Calculated properties

Pt2Sb (No. 12); r2SCAN; states at the Fermi level 0.50 per eV per atom